DFT results

According to MACE-MPA-0 (machine-learned potential), ordered Si₀.₇₅Ge₀.₂₅O₂ (#115) (remark: doubtful: the cell and its end members may not have kept one structure) has a mixing enthalpy with respect to Fd3̄m SiO₂ and Fd3̄m GeO₂ of 5.189 meV/atom.
At the revPBE+D3(BJ) level, ordered Si₀.₂₅Ge₀.₇₅O₂ (#115) (remark: doubtful: it includes the strain energy of another functional's geometry) shows a mixing enthalpy with respect to Fd3̄m SiO₂ and Fd3̄m GeO₂ of 7.013 meV/atom.
At the PBE level, ordered Si₀.₅Ge₀.₅O₂ (#119) shows a mixing enthalpy with respect to Fd3̄m SiO₂ and Fd3̄m GeO₂ of 5.088 meV/atom.